Simulation summary

compound, space group, case, functional, computed VBM–CBM gap [eV]
CuNi2Se6, "C2/m, no. 12", +1% uniaxial strain along [010], DFT (PBEsol), 0.00
CuTaF6, P42/mcm, -, hybrid DFT (HSE06), 3.79